Computed values

Within r2SCAN with HSE06 band edges, the H_i defect in orthorhombic tritantalum pentanitride (each chemical potential set to the energy per atom of the pure element) (remark: a lower state may be missing; not checked against measurements) is found to have a ΔHf (EF = E_VBM + Eg/2) of -0.41 eV and an equilibrium charge state for a mid-gap Fermi level of 1 e.
Within rev-vdW-DF2 with HSE06 band edges, the Mn_i defect in 3C-carborundum (each chemical potential set to the energy per atom of the pure element) (remark: a lower state may be missing; not checked against measurements) is found to have a ΔHf (EF = E_VBM + Eg/2) of 4.37 eV and an equilibrium charge state for a mid-gap Fermi level of 1 e.
The F_i defect in rutile tin(IV) oxide in No. 136 (each chemical potential set to the energy per atom of the pure element) was studied in rev-vdW-DF2 with HSE06 band edges (remark: a lower state may be missing; the guest may have taken a host atom's site; not checked against measurements), where its ΔHf (EF = E_VBM + Eg/2) equals 0.55 eV and its equilibrium charge state for a mid-gap Fermi level equals 1 e.
Within r2SCAN with HSE06 band edges, the Er_Hf defect in HfZrO4 (hafnium zirconate) in No. 2 (ordered alloy, elemental reference states for all atomic chemical potentials) (remark: the guest's 4f shell is frozen; not checked against measurements) is found to have a ΔHf (EF = E_VBM + Eg/2) of 1.04 eV and an equilibrium charge state for a mid-gap Fermi level of -1 e.
The Cu_i defect in rhombohedral yttrium oxide fluoride (each chemical potential set to the energy per atom of the pure element) was studied in HSE06 (remark: a lower state may be missing; not checked against measurements), where its ΔHf (EF = E_VBM + Eg/2) equals 2.94 eV, its equilibrium charge state for a mid-gap Fermi level equals 1 e, its defect formation energy of the +3 charge state for EF at the valence band edge equals -2.43 eV, its defect formation energy of the +2 charge state for EF at the valence band edge equals -2.08 eV, its defect formation energy of the +1 charge state for EF at the valence band edge equals -0.38 eV and its defect formation energy of the -1 charge state for EF at the valence band edge equals 10.61 eV.
Within rev-vdW-DF2 with HSE06 band edges, Na on Ga's site in zinc-blende GaP in F-43m (with the pure elements as reservoirs) (remark: not checked against measurements) is found to have a ΔHf (EF = E_VBM + Eg/2) of 2.36 eV and an equilibrium charge state for a mid-gap Fermi level of -2 e.
Within rev-vdW-DF2 with HSE06 band edges, the Cu_As defect in As2Se3 (arsenic(III) selenide) in No. 12 (4i Wyckoff site, 6 Se neighbours, mean distance 2.68 Å, chemical potentials set to the elemental phases) (remark: not checked against measurements) is found to have a ΔHf (EF = E_VBM + Eg/2) of 0.64 eV and an equilibrium charge state for a mid-gap Fermi level of -1 e.
The Ti_Al defect in Al7GaN8 in No. 8 (at the 4b lattice site of an ordered alloy, with 4 nitrogen neighbours averaging 1.89 Å from the site, atoms exchanged with the pure elemental phases) was studied in r2SCAN with HSE06 band edges (remark: not checked against measurements), where its ΔHf (EF = E_VBM + Eg/2) equals 0.31 eV and its equilibrium charge state for a mid-gap Fermi level equals 1 e.
Within HSE06, Sn on Zn's site in wurtzite ZnO in P63mc (with the pure elements as reservoirs) (remark: not checked against measurements) is found to have a ΔHf (EF = E_VBM + Eg/2) of -0.10 eV, an equilibrium charge state for a mid-gap Fermi level of 2 e, a defect formation energy of the +2 charge state for EF at the valence band edge of -2.64 eV and a defect formation energy of the +1 charge state for EF at the valence band edge of -0.35 eV.
The Ru_i defect in ZrO2 (zirconium oxide) in No. 29 (each chemical potential set to the energy per atom of the pure element) was studied in r2SCAN with HSE06 band edges (remark: a lower state may be missing; not checked against measurements), where its ΔHf (EF = E_VBM + Eg/2) equals 4.08 eV and its equilibrium charge state for a mid-gap Fermi level equals 2 e.
Within HSE06, Ta on Ga's site in wurtzite GaN in P63mc (with the pure elements as reservoirs) (remark: a hybrid suits this metal reservoir poorly; not checked against measurements) is found to have a ΔHf (EF = E_VBM + Eg/2) of -0.76 eV, an equilibrium charge state for a mid-gap Fermi level of 2 e, a defect formation energy of the +2 charge state for EF at the valence band edge of -3.98 eV and a defect formation energy of the +1 charge state for EF at the valence band edge of -0.97 eV.
The Sn_Sb defect in B3 aluminium antimonide (each chemical potential set to the energy per atom of the pure element) was studied in HSE06 (remark: a lower state may be missing; not checked against measurements), where its ΔHf (EF = E_VBM + Eg/2) equals 0.98 eV, its equilibrium charge state for a mid-gap Fermi level equals -1 e, its defect formation energy of the 0 charge state for EF at the valence band edge equals 1.64 eV and its defect formation energy of the -1 charge state for EF at the valence band edge equals 1.86 eV.
The Mg_Ba defect in tetragonal barium titanium oxide (each chemical potential set to the energy per atom of the pure element) was studied in rev-vdW-DF2 with HSE06 band edges (remark: the perfect host is probably unstable at 0 K; not checked against measurements), where its ΔHf (EF = E_VBM + Eg/2) equals 2.46 eV and its equilibrium charge state for a mid-gap Fermi level equals 0.00 e.
Within rev-vdW-DF2 with HSE06 band edges, the C_i defect in GeSi3 in No. 115 (ordered alloy, elemental reference states for all atomic chemical potentials) (remark: a lower state may be missing; not checked against measurements) is found to have a ΔHf (EF = E_VBM + Eg/2) of 3.24 eV and an equilibrium charge state for a mid-gap Fermi level of 0.00 e.
The C_F defect in alpha-aluminum trifluoride in No. 167 (each chemical potential set to the energy per atom of the pure element) was studied in HSE06 (remark: not checked against measurements), where its ΔHf (EF = E_VBM + Eg/2) equals 11.18 eV, its equilibrium charge state for a mid-gap Fermi level equals 0.00 e, its defect formation energy of the +3 charge state for EF at the valence band edge equals -0.96 eV, its defect formation energy of the +2 charge state for EF at the valence band edge equals 2.38 eV, its defect formation energy of the +1 charge state for EF at the valence band edge equals 6.16 eV and its defect formation energy of the 0 charge state for EF at the valence band edge equals 11.18 eV.
Within r2SCAN with HSE06 band edges, the Cr_Hf defect in polar orthorhombic hafnium dioxide in No. 29 (each chemical potential set to the energy per atom of the pure element) (remark: not checked against measurements) is found to have a ΔHf (EF = E_VBM + Eg/2) of 5.07 eV and an equilibrium charge state for a mid-gap Fermi level of -1 e.
The P_Mo defect in 2H-molybdenum(IV) telluride in No. 194 (each chemical potential set to the energy per atom of the pure element) was studied in rev-vdW-DF2 with HSE06 band edges (remark: not checked against measurements), where its ΔHf (EF = E_VBM + Eg/2) equals 2.73 eV and its equilibrium charge state for a mid-gap Fermi level equals -1 e.
Ru on Y's site in YAG (Y3Al5O12) in Ia-3d (with the pure elements as reservoirs) was studied in rev-vdW-DF2 with HSE06 band edges (remark: not checked against measurements), where its ΔHf (EF = E_VBM + Eg/2) equals 9.66 eV and its equilibrium charge state for a mid-gap Fermi level equals 0.00 e.
Within r2SCAN with HSE06 band edges, the Ce_Ti defect in rutile (titanium(IV) oxide) (each chemical potential set to the energy per atom of the pure element) (remark: not checked against measurements) is found to have a ΔHf (EF = E_VBM + Eg/2) of 0.57 eV and an equilibrium charge state for a mid-gap Fermi level of 0.00 e.
Within r2SCAN+rVV10 with HSE06 band edges, the W_i defect in wurtzite cadmium(II) sulfide in No. 186 (each chemical potential set to the energy per atom of the pure element) (remark: a lower state may be missing; an unsure finite-size correction; not checked against measurements) is found to have a ΔHf (EF = E_VBM + Eg/2) of 3.88 eV and an equilibrium charge state for a mid-gap Fermi level of 3 e.
The C_N defect in beta-trisilicon tetranitride (substitutional on Wyckoff site 2c, surrounded by 3 silicon atoms at a mean 1.73 Å, atoms taken from and returned to the pure elements) was studied in r2SCAN with HSE06 band edges (remark: not checked against measurements), where its ΔHf (EF = E_VBM + Eg/2) equals 3.34 eV and its equilibrium charge state for a mid-gap Fermi level equals -1 e.
Within HSE06, the Ga_Nb defect in ferroelectric lithium metaniobate (each chemical potential set to the energy per atom of the pure element) (remark: a hybrid suits this metal reservoir poorly; not checked against measurements) is found to have a ΔHf (EF = E_VBM + Eg/2) of 5.57 eV, an equilibrium charge state for a mid-gap Fermi level of -2 e, a defect formation energy of the +4 charge state for EF at the valence band edge of 1.71 eV, a defect formation energy of the +3 charge state for EF at the valence band edge of 2.57 eV, a defect formation energy of the +2 charge state for EF at the valence band edge of 3.99 eV and a defect formation energy of the -2 charge state for EF at the valence band edge of 10.80 eV.
The Nb_Ga defect in zinc-blende gallium monoarsenide in No. 216 (each chemical potential set to the energy per atom of the pure element) was studied in rev-vdW-DF2 with HSE06 band edges (remark: not checked against measurements), where its ΔHf (EF = E_VBM + Eg/2) equals 2.13 eV and its equilibrium charge state for a mid-gap Fermi level equals 0.00 e.
The Ta_Hf defect in zircon-type hafnium(IV) silicate (each chemical potential set to the energy per atom of the pure element) was studied in rev-vdW-DF2 with HSE06 band edges (remark: not checked against measurements), where its ΔHf (EF = E_VBM + Eg/2) equals 2.51 eV and its equilibrium charge state for a mid-gap Fermi level equals 1 e.
Within r2SCAN with HSE06 band edges, Si on O's site in ceria (CeO2) in Fm-3m (with the pure elements as reservoirs) (remark: an unsure finite-size correction; not checked against measurements) is found to have a ΔHf (EF = E_VBM + Eg/2) of -1.65 eV and an equilibrium charge state for a mid-gap Fermi level of 6 e.
Interstitial Pd in beta-Ga2O3 in C2/m (with the pure elements as reservoirs) was studied in HSE06 (remark: a lower state may be missing; a hybrid suits this metal reservoir poorly; not checked against measurements), where its ΔHf (EF = E_VBM + Eg/2) equals 3.49 eV, its equilibrium charge state for a mid-gap Fermi level equals 1 e, its defect formation energy of the +4 charge state for EF at the valence band edge equals -3.06 eV, its defect formation energy of the +2 charge state for EF at the valence band edge equals -0.71 eV, its defect formation energy of the +1 charge state for EF at the valence band edge equals 1.38 eV and its defect formation energy of the 0 charge state for EF at the valence band edge equals 4.18 eV.
The W_Li defect in ferroelectric lithium metatantalate in No. 161 (each chemical potential set to the energy per atom of the pure element) was studied in HSE06 (remark: an unsure finite-size correction; a hybrid suits this metal reservoir poorly; not checked against measurements), where its ΔHf (EF = E_VBM + Eg/2) equals 0.09 eV, its equilibrium charge state for a mid-gap Fermi level equals 5 e and its defect formation energy of the +5 charge state for EF at the valence band edge equals -13.63 eV.
Within r2SCAN+rVV10 with HSE06 band edges, the Ru_Mo defect in 2H-molybdenum(IV) sulfide (each chemical potential set to the energy per atom of the pure element) (remark: not checked against measurements) is found to have a ΔHf (EF = E_VBM + Eg/2) of 3.02 eV and an equilibrium charge state for a mid-gap Fermi level of 0.00 e.
Within rev-vdW-DF2 with HSE06 band edges, the Ru_i defect in alpha-tin(II) oxide (each chemical potential set to the energy per atom of the pure element) (remark: an unsure finite-size correction; a lower state may be missing; not checked against measurements) is found to have a ΔHf (EF = E_VBM + Eg/2) of 3.65 eV and an equilibrium charge state for a mid-gap Fermi level of 0.00 e.
The Na_In defect in AlIn3As4 in No. 215 (ordered alloy, elemental reference states for all atomic chemical potentials) was studied in HSE06 (remark: not checked against measurements), where its ΔHf (EF = E_VBM + Eg/2) equals 2.18 eV, its equilibrium charge state for a mid-gap Fermi level equals -2 e, its defect formation energy of the 0 charge state for EF at the valence band edge equals 2.33 eV, its defect formation energy of the -1 charge state for EF at the valence band edge equals 2.74 eV and its defect formation energy of the -2 charge state for EF at the valence band edge equals 3.21 eV.
The Ge_Al defect in zinc-blende aluminium arsenide (each chemical potential set to the energy per atom of the pure element) was studied in r2SCAN with HSE06 band edges (remark: not checked against measurements), where its ΔHf (EF = E_VBM + Eg/2) equals 1.46 eV and its equilibrium charge state for a mid-gap Fermi level equals 1 e.
Interstitial N in rutile GeO2 in P42/mnm (with the pure elements as reservoirs) was studied in rev-vdW-DF2 with HSE06 band edges (remark: a lower state may be missing; not checked against measurements), where its ΔHf (EF = E_VBM + Eg/2) equals 6.41 eV and its equilibrium charge state for a mid-gap Fermi level equals 1 e.